Calculated properties

formula  symmetry  case  theory  remark  isotropic ²⁷Al hyperfine coupling a [MHz]  axial ²⁷Al hyperfine coupling b (A∥ = a + 2b) [MHz]
wurtzite AlN  P63mc  pair made of a B dopant on an Al site and a Si dopant on an Al site, charge 0, spin 1/2, about C1 symmetry, nucleus: Al with 4 N at 1.89 to 1.94 Å, 3.09 Å from the atom with the most spin  PBEsol on HSE06 geometries  the isotropic part lacks core polarization  34.9  1.84
α-Al2O3  R-3c  pair made of a Hf dopant on an Al site and a Mg dopant on an Al site, charge +1, spin 1/2, about C1 symmetry, nucleus: Al with 6 O at 1.81 to 2.00 Å, 1.84 Å from the atom with the most spin  r2SCAN on HSE06 geometries  the isotropic part lacks core polarization  -22.7  0.61